Simulation summary

Formula & Symmetry & Case & Method & Valence band maximum below the vacuum level [eV] \\
\hline
wurtzite BP & P63mc & (10-10) surface, 13.8 Å film & HSE06@PBE & 5.3 \\